Calculated properties

formula; case; method; remark; Eb,H (positive if bound) w.r.t. interstitial H 5.1 Å into GaN at EF = EV(GaN) [eV]
N vacancy plus H close to the interface between Al2O3 and the (0001) face of GaN; 0.9 Å into the GaN from its (000-1) nitrogen-face interface with Al2O3 (interface 2); r2SCAN; "one site in one model; a lower state of another sort isn't counted; the passivant doesn't stay bonded at the defect; an unsure charge correction; not checked against measurements"; 1.22